Calculated properties

compound & case & functional & remark & result \\
\hline
a-Si$_3$N$_4$ surface bearing 4.3 NH$_2$ groups and 4.3 NH groups per nm² & reaction N-H* + Hf(NMe2)4 → N-Hf(NMe2)3* + HNMe2 (Hf(NMe2)4 = tetrakis(dimethylamido)hafnium) at a full inhibitor layer of (3-aminopropyl)triethoxysilane (bound by APTES → SiC9H22NO3* + H*; 1.7 per nm²), less one molecule per cell,, 1.16 nm² cell, gas at 10 Pa & transition-state theory on optB88-vdW//r2SCAN+rVV10 & not checked against measurements; its edge-sharing tetrahedra may be unusually reactive; one patch of a glass that a learned potential made; the slab has a lower form; with estimated vibrations & log10 of the net turnover frequency in s⁻¹ at 150 °C, neglecting competing reactions 2.0; log10 of the net turnover frequency in s⁻¹ at 250 °C, neglecting competing reactions 0.1; log10 of the net turnover frequency in s⁻¹ at 350 °C, neglecting competing reactions -1.2 \\
amorphous HfO$_2$ with 6.7 OH/nm² & reaction O-H* + Hf(NEtMe)4 → O-Hf(NEtMe)3* + HNEtMe (Hf(NEtMe)4 = tetrakis(ethylmethylamido)hafnium) at a full inhibitor layer of aniline (bound by aniline + OH* → C6H6N* + H2O; 4.2 per nm²), less one molecule per cell,, 1.19 nm² cell, gas at 10 Pa & transition-state theory on rev-vdW-DF2//r2SCAN+rVV10 & not checked against measurements; a surface atom is drawn up, over an unknown barrier; an unconfirmed saddle; crowded by its periodic images; one patch of a glass that a learned potential made; with estimated vibrations & log10 of the net turnover frequency in s⁻¹ at 150 °C, neglecting competing reactions -7.9; log10 of the net turnover frequency in s⁻¹ at 250 °C, neglecting competing reactions -7.2; log10 of the net turnover frequency in s⁻¹ at 350 °C, neglecting competing reactions -6.7 \\
bare (110) face of molybdenum & reaction MoF6 → MoF5* + F* at a full inhibitor layer of butanal (bound by butanal → C4H7O* + ½ H2; 5.9 per nm²), less one molecule per cell,, 1.54 nm² cell, gas at 10 Pa & transition-state theory on r2SCAN+rVV10 & not checked against measurements; from a constrained structure, not a true saddle; other bonds change too; the adsorbed precursor is ionized, so this holds only at about one per cell; the inhibitors move aside, over an unknown barrier; the product can fall back, so it assumes a further step that takes 1 s; the top may be a constrained point on the way into the layer; with estimated vibrations & log10 of the net turnover frequency in s⁻¹ at 250 °C, neglecting competing reactions 4.2; log10 of the net turnover frequency in s⁻¹ at 400 °C, neglecting competing reactions 4.1; log10 of the net turnover frequency in s⁻¹ at 550 °C, neglecting competing reactions 3.5 \\
amorphous SiO$_2$ with 4.1 OH/nm² & reaction O-H* + Si(NCO)4 → O-Si(NCO)3* + HNCO at a full inhibitor layer of (dimethylamino)trimethylsilane (bound by SiMe3(NMe2) + H* → SiC3H9* + C2H7N; 2.8 per nm²), 1.45 nm² cell, gas at 10 Pa & transition-state theory on optB88-vdW//r2SCAN+rVV10 & not checked against measurements; one patch of a glass that a learned potential made; the slab has a lower form; with estimated vibrations & log10 of the net turnover frequency in s⁻¹ at 150 °C, neglecting competing reactions -23.6; log10 of the net turnover frequency in s⁻¹ at 250 °C, neglecting competing reactions -19.8; log10 of the net turnover frequency in s⁻¹ at 350 °C, neglecting competing reactions -17.2 \\
bare (0001) face of ruthenium & reaction [C8H17S]* + Ru(EtCp)2 → EtCp* + [C8H17S]Ru(EtCp) (Ru(EtCp)2 = bis(ethylcyclopentadienyl)ruthenium) at a full inhibitor layer of 1-octanethiol (bound by OctSH → C8H17S* + ½ H2; 5.7 per nm²), 1.57 nm² cell, gas at 10 Pa & transition-state theory on rev-vdW-DF2//r2SCAN+rVV10 & not checked against measurements; an inhibitor lifts off the surface, over an unknown barrier; from a constrained structure, not a true saddle; the final products' energy is unknown; with estimated vibrations & log10 of the net turnover frequency in s⁻¹ at 150 °C, neglecting competing reactions -93.7; log10 of the net turnover frequency in s⁻¹ at 250 °C, neglecting competing reactions -76.1; log10 of the net turnover frequency in s⁻¹ at 350 °C, neglecting competing reactions -64.1 \\
wurtzite-type CoO(0001) surface with a bridging OH coverage of 5.7 nm⁻² (model of the native oxide of Co) & reaction Ru(tmm)(CO)3 → C7H5O3Ru* + H* (by C-H scission; Ru(tmm)(CO)3 = tricarbonyl(trimethylenemethane)ruthenium) at a full inhibitor layer of ethanol (bound by EtOH + OH* → C2H5O* + H2O; 5.7 per nm²), 1.40 nm² cell, gas at 10 Pa & transition-state theory on r2SCAN+rVV10 & not checked against measurements; an unconfirmed saddle; the inhibitors move aside, over an unknown barrier; the product can fall back, so it assumes a further step that takes 1 s; with estimated vibrations & log10 of the net turnover frequency in s⁻¹ at 150 °C, neglecting competing reactions -43.0; log10 of the net turnover frequency in s⁻¹ at 250 °C, neglecting competing reactions -37.4; log10 of the net turnover frequency in s⁻¹ at 350 °C, neglecting competing reactions -33.6 \\
bare (110) face of tungsten & reaction [C2H5O]* + MoO2Cl2 → Cl* + [C2H5O]MoO2Cl* at a full inhibitor layer of ethanol (bound by EtOH → C2H5O* + ½ H2; 6.7 per nm²), less one molecule per cell,, 1.48 nm² cell, gas at 10 Pa & transition-state theory on r2SCAN+rVV10 & not checked against measurements; from a constrained structure, not a true saddle; other bonds change too; the adsorbed precursor is ionized, so this holds only at about one per cell; the reference layer relaxed to a lower form; the top may be a constrained point on the way into the layer; with estimated vibrations & log10 of the net turnover frequency in s⁻¹ at 250 °C, neglecting competing reactions 4.2; log10 of the net turnover frequency in s⁻¹ at 400 °C, neglecting competing reactions 3.6; log10 of the net turnover frequency in s⁻¹ at 550 °C, neglecting competing reactions 3.0 \\
clean TiN(100) & reaction ZrCp(NMe2)3 → Zr(C5H5)(NMe2)2* + NMe2* (ZrCp(NMe2)3 = (cyclopentadienyl)tris(dimethylamido)zirconium) at a full inhibitor layer of butanethiol (bound by BuSH → C4H9S* + ½ H2; 5.6 per nm²), 1.78 nm² cell, gas at 10 Pa & transition-state theory on rev-vdW-DF2//r2SCAN+rVV10 & not checked against measurements; a surface atom is drawn up, over an unknown barrier; from a constrained structure, not a true saddle; its electronic state is in doubt; the final products' energy is unknown; the inhibitors move aside, over an unknown barrier; the reference layer relaxed to a lower form; with estimated vibrations & log10 of the net turnover frequency in s⁻¹ at 150 °C, neglecting competing reactions -79.2; log10 of the net turnover frequency in s⁻¹ at 250 °C, neglecting competing reactions -65.4; log10 of the net turnover frequency in s⁻¹ at 350 °C, neglecting competing reactions -56.0 \\
Si(100)-(2×1), with one H on each dimer atom, carrying the product of Si-H* + MoO2Cl2 → Si-MoO2Cl* + HCl (with one of its O inserted into a bond of the surface) & reaction MoOCl(μ-O)* + H2 → MoHO(μ-O)* + HCl, 1.18 nm² cell, gas at 10 Pa & transition-state theory on HSE06-D3(BJ)//r2SCAN+rVV10 & not checked against measurements; a barrierless path may exist; a lower path may exist; a spin crossing wasn't calculated; a structure isn't fully relaxed; the precursor's own reaction is doubtful & log10 of the net turnover frequency in s⁻¹ at 150 °C, neglecting competing reactions -11.1; log10 of the net turnover frequency in s⁻¹ at 250 °C, neglecting competing reactions -8.1; log10 of the net turnover frequency in s⁻¹ at 350 °C, neglecting competing reactions -6.3; log10 of the net turnover frequency in s⁻¹ at 450 °C, neglecting competing reactions -4.9 \\
bare Ir(111) & reaction Ru(EtCp)2 → C14H17Ru* + H* (by C-H scission; Ru(EtCp)2 = bis(ethylcyclopentadienyl)ruthenium), 1.02 nm² cell, gas at 10 Pa & transition-state theory on r2SCAN+rVV10 & this method missed its lab check on sticking probabilities; a higher saddle may lie on the way; assumes that the H is carried off; crowded by its periodic images; the adsorbed molecule has a nearly broken bond; with estimated vibrations & log10 of the net turnover frequency in s⁻¹ at 150 °C, neglecting competing reactions 4.1; log10 of the net turnover frequency in s⁻¹ at 250 °C, neglecting competing reactions 4.1; log10 of the net turnover frequency in s⁻¹ at 350 °C, neglecting competing reactions 4.1; log10 of the net turnover frequency in s⁻¹ at 450 °C, neglecting competing reactions 4.1 \\
bare (0001) face of cobalt & reaction MoCl5 → MoCl5* (between the inhibitors) at a full inhibitor layer of butylphosphonic acid (bound by BuPO3H2 → PC4H10O3* + ½ H2; 5.4 per nm²), less one molecule per cell,, 1.47 nm² cell, gas at 10 Pa & transition-state theory on rev-vdW-DF2//r2SCAN+rVV10 & not checked against measurements; each molecule is taken to wait as the bound ion; from a constrained structure, not a true saddle; the adsorbed precursor is ionized, so this holds only at about one per cell; the inhibitors move aside, over an unknown barrier; the product can fall back, so it assumes a further step that takes 1 s; the top may be a constrained point on the way into the layer; with estimated vibrations & log10 of the net turnover frequency in s⁻¹ at 250 °C, neglecting competing reactions -6.4; log10 of the net turnover frequency in s⁻¹ at 400 °C, neglecting competing reactions -8.1; log10 of the net turnover frequency in s⁻¹ at 550 °C, neglecting competing reactions -9.2 \\
bare (111) face of copper & reaction HfCp(NMe2)3 → C11H22HfN3* + H* (by C-H scission; HfCp(NMe2)3 = (cyclopentadienyl)tris(dimethylamido)hafnium) at a full inhibitor layer of isopropanol (bound by iPrOH → C3H7O* + ½ H2; 3.4 per nm²), 1.48 nm² cell, gas at 10 Pa & transition-state theory on optB88-vdW//r2SCAN+rVV10 & not checked against measurements; a product has no bond to the surface, and might desorb; assumes that the H is carried off; the inhibitors move aside, over an unknown barrier; with estimated vibrations & log10 of the net turnover frequency in s⁻¹ at 150 °C, neglecting competing reactions -6.4; log10 of the net turnover frequency in s⁻¹ at 250 °C, neglecting competing reactions -5.7; log10 of the net turnover frequency in s⁻¹ at 350 °C, neglecting competing reactions -5.2 \\
amorphous WO3 with 4.1 OH per nm² (a model of tungsten's native oxide) & reaction Mo(PhEt)2 → Mo(PhEt)* + PhEt (Mo(PhEt)2 = bis(ethylbenzene)molybdenum), 1.46 nm² cell, gas at 10 Pa & transition-state theory on rev-vdW-DF2//r2SCAN+rVV10 & this method missed its lab check on sticking probabilities; a lower path may exist; an electron probably moves on adsorption; an upper limit; from a constrained structure, not a true saddle; its electronic state is in doubt; one patch of a glass that a learned potential made; the adsorbed molecule is an ion; with estimated vibrations & log10 of the net turnover frequency in s⁻¹ at 150 °C, neglecting competing reactions -1.7; log10 of the net turnover frequency in s⁻¹ at 250 °C, neglecting competing reactions -0.7; log10 of the net turnover frequency in s⁻¹ at 350 °C, neglecting competing reactions -1.1; log10 of the net turnover frequency in s⁻¹ at 450 °C, neglecting competing reactions -1.4 \\
bare cubic-phase TaN(100) with a distortion & reaction HfCp(NMe2)3 → Hf(C5H5)(NMe2)2* + NMe2* (HfCp(NMe2)3 = (cyclopentadienyl)tris(dimethylamido)hafnium), 1.54 nm² cell, gas at 10 Pa & transition-state theory on optB88-vdW//r2SCAN+rVV10 & r2SCAN+rVV10 missed its lab check on sticking probabilities; a structure isn't fully relaxed; includes a rearrangement of the surface; its electronic state is in doubt; the ideal slab's distortion is peculiar to this cell & log10 of the net turnover frequency in s⁻¹ at 150 °C, neglecting competing reactions 4.1; log10 of the net turnover frequency in s⁻¹ at 250 °C, neglecting competing reactions 4.1; log10 of the net turnover frequency in s⁻¹ at 350 °C, neglecting competing reactions 4.0; log10 of the net turnover frequency in s⁻¹ at 450 °C, neglecting competing reactions 3.9 \\
pristine C54-TiSi$_2$(001) & reaction Hf(NMe2)4 → C8H23HfN4* + H* (by C-H scission; Hf(NMe2)4 = tetrakis(dimethylamido)hafnium), 1.57 nm² cell, gas at 10 Pa & transition-state theory on optB88-vdW//r2SCAN+rVV10 & r2SCAN+rVV10 missed its lab check on sticking probabilities; assumes that the H is carried off; the slab has a lower form & log10 of the net turnover frequency in s⁻¹ at 150 °C, neglecting competing reactions 2.3; log10 of the net turnover frequency in s⁻¹ at 250 °C, neglecting competing reactions 3.9 \\